Calculated properties

Ca3LaMn2Ir2O12 in P1, no. 1, 193Ir Mössbauer spectrum
functional: r²SCAN
mean isomer shift against Ir metal: -0.77 mm/s

Pd3Sn2 in Ibam
functional: r²SCAN
width of hyperbolic range: 0.00 eV
mean interband ε2 from 800 to 2500 nm: 47

SrCaAg2Cl6 in R3
functional: HSE06
theoretical least direct gap: 4.07 eV
theoretical band gap with spin-orbit coupling: 4.04 eV

TiNbRh2 in P4/mmm, no. 123
functional: r²SCAN
wavelength (dip in reflectance): 440 nm
reflectance (dip in reflectance): 52 %

AgBiOS in Pcca, no. 54
functional: r²SCAN
nearest neighbours (Bi–O): 2.32 Å
nearest neighbours (Ag–S): 2.48 Å

Sc2HfNi in Cmcm
functional: r²SCAN
resistivity times mean free path along worst axis: 28.6 ×10⁻¹⁶ Ω m²

C11H17Br2InN4OS in P-1
functional: r2SCAN+rVV10
mean Bader charge (Br): -0.62 e

IrAlSi in Amm2
functional: r²SCAN
states at the Fermi level: 0.26 per eV per atom